Calculated properties

[optPBE-vdW] HfFe5 in F-43m, at 5 GPa: density of states N(E) averaged over approximately E_F ± 0.2 eV = 0.898 states/eV per atom, spin polarization near the Fermi level = -24.23 %, largest single-site spin moment (m_max) = 2.766 μB
[PBEsol] triclinic AlGaCu₂S₃Se in P1: softest optical mode frequency at q = 0 (negative if unstable) = 73.52 cm⁻¹
[HSE06] monoclinic GeSn₄C in Cm, under an applied pressure of 4.5 GPa: softest optical mode frequency at q = 0 (negative if unstable) = 23.63 cm⁻¹
[r²SCAN] tetragonal InBaSiF in P4/nmm: density of states N(E) averaged over approximately E_F ± 0.2 eV = 0.121 states/eV per atom
[PBEsol] Ga2NP in P-4m2 (remark: without LO-TO splitting): highest phonon wavenumber at q = 0 (without LO–TO splitting) = 534 cm⁻¹
[vdW-DF2] tetragonal HgZnNi₂Pt₈ in I4/mmm: density of states N(E) averaged over approximately E_F ± 0.4 eV = 1.082 states/eV per atom, spin polarization near the Fermi level = -21.16 %, largest single-site spin moment (m_max) = 0.845 μB
[r²SCAN+rVV10] SnHgSe2 in P63mc: softest optical mode frequency at q = 0 (negative if unstable) = 14.45 cm⁻¹
[HISS] orthorhombic In₅As₂Sb₃ in Imm2, (001) plane strained biaxially by -4.5%: cell volume per atom = 30.1 Å³/atom
[r²SCAN] LiZnAs in P63/mmc: cell volume per atom = 18.2 Å³/atom
[TASK] orthorhombic CaS₂ (calcium disulphide) in Immm: harmonic mean of the directional hole effective masses = 0.532 mₑ
[rSCAN] hexagonal TiNb₄CN₄ in P6̄m2: density of states N(E) averaged over approximately E_F ± 0.2 eV = 0.461 states/eV per atom
[RPA@r²SCAN] rhombohedral ScNa₂O₆Cl in R3̄: formation energy from the elements = -1.11 eV per atom
[SCAN+rVV10] BaPdO3 in P6322: harmonic mean of the directional hole effective masses = 2.172 mₑ
[HSE06] orthorhombic CaTe (calcium monotelluride) in Pmmn: calculated direct gap E_g,dir = 3.747 eV
[r²SCAN] rhombohedral ZnSe (zinc monoselenide) in R3m, constrained to the ZnS lattice: calculated direct gap E_g,dir = 2.619 eV; vs lab value: unstrained ZnSe (zincblende, F-43m): band gap 2.7 eV (298 K)
[PBEsol] orthorhombic InBiBa₂S₅ in Cmc2₁: mean electronic dielectric constant ε_∞ = 7.221, n_avg (long-wavelength limit, mean over directions) = 2.687